Calculated properties

At the DFT-PBEsol level, Hf3NbN4 in No. 12 shows an electronic density of states near the Fermi level (within about 0.2 eV) of 0.317 states/eV per atom.
According to RPBE, TiMoN in No. 156 has an electronic density of states near the Fermi level (within about 0.2 eV) of 0.440 states/eV per atom and a ⟨v_F⟩ of 4.633 10⁵ m/s.
According to DFT-r2SCAN, NaAuO in Cmme has a θ_D from elastic constants of 122.8 K.
According to HSE06@PBE, SiZr2GeO8 in No. 25 (pressure: 2 GPa) has a theoretical VBM–CBM gap of 3.16 eV.
At the DFT (LDA) level, SnSi3 in R-3m (on the lattice of GeSi3) shows a lowest optical phonon frequency at Γ (imaginary shown as negative) of -98.62 1/cm.
According to DFT (LDA), TaWCrC in No. 164 has a cell volume per atom of 12.6 A^3/atom.
According to MACE-MPA-0+D3(BJ) (machine-learned potential), Mo2Se3Te in No. 44 has a cell volume per atom of 21.4 A^3/atom.
At the GW (G0W0@PBEsol) level, TiSiC2 in No. 186 shows a theoretical VBM–CBM gap of 1.61 eV.